An O atom (in C8H21HfN2O; bonded to H and Hf; accepting an H bond from O) of the adsorbed product of the step O-Hf(NEt2)3* + H2O → O-Hf(NEt2)2(OH)* + HNEt2 (earlier: Hf(NEt2)4 binds at O-H and loses NEt2 as HNEt2) on α-cristobalite SiO2(101) with 4.9 single silanols per nm² (coverage 0.61 per nm²) was studied in HSE06 ΔSCF on r2SCAN+rVV10 geometries (remark: its lab check passed, but had no case like this; the product may have lower forms), where its BE(O 1s) relative to E_vac of the surface prior to adsorption (single-line experimental calibration) equals 537.04 eV and its O 1s binding energy shift relative to the substrate peak equals -0.91 eV.
A surface O atom (bonded to H and Hf, and to Hf of the adsorbate; 0.1 Å above the adsorbate-free surface's top heavy atom) beside the adsorbed product of the step O-HfCl3* + H2O → O-HfCl2(OH)* + HCl (earlier: HfCl4 binds at O-H and loses Cl as HCl) on hydroxyl-covered monoclinic HfO₂(1̄11) with OH densities of 2.3 nm⁻² (terminal) and 2.3 nm⁻² (bridging) (coverage 0.76 per nm²) was studied in r2SCAN ΔSCF on r2SCAN+rVV10 geometries (remark: its lab check passed, but had no case like this; the product may have lower forms), where its BE(O 1s) relative to E_vac of the surface prior to adsorption (single-line experimental calibration) equals 537.22 eV, its O 1s binding energy shift relative to the substrate peak equals 2.01 eV, its O 1s XPS shift due to initial-state effects, measured from the substrate's own peak equals 0.95 eV and its O 1s core-level shift from the substrate line (final-state part only) equals 1.06 eV.
A surface O atom (bonded to H and 2 Al, and to C of the adsorbate; donating 2 H bonds to O; 0.1 Å above the adsorbate-free surface's top heavy atom) beside intact adsorbed CF2 on hydroxylated α-Al2O3(0001), with 15.3 bridging OH per nm² (coverage 0.73 per nm²) was studied in r2SCAN ΔSCF on r2SCAN+rVV10 geometries (remark: its lab check passed, but had no case like this), where its BE(O 1s) relative to E_vac of the surface prior to adsorption (single-line experimental calibration) equals 537.17 eV, its O 1s binding energy shift relative to the substrate peak equals 2.93 eV, its O 1s XPS shift due to initial-state effects, measured from the substrate's own peak equals 2.61 eV and its O 1s core-level shift from the substrate line (final-state part only) equals 0.32 eV.
Within PBEsol ΔSCF on r2SCAN+rVV10 geometries, an O atom (bonded to C and Al, and to Zn of the surface) of intact adsorbed AlMe2(OiPr) on bare a-InGaZnO₄ surface (coverage 0.86 per nm²) (remark: its lab check passed, but had no case like this; one small patch, and a learned potential made the glass) is found to have a BE(O 1s) relative to E_vac of the surface prior to adsorption (single-line experimental calibration) of 537.35 eV and an O 1s binding energy shift relative to the substrate peak of 1.26 eV.